Computed values

Mg diffusion in bulk Rh by PBEsol (remark: the same calculation in r2SCAN missed its lab check) → energy difference between substitutional Mg and the most stable state of Mg there 0.00 eV, E(Mg_Rh + V_Rh pair) − E(most stable Mg state there) 1.97 eV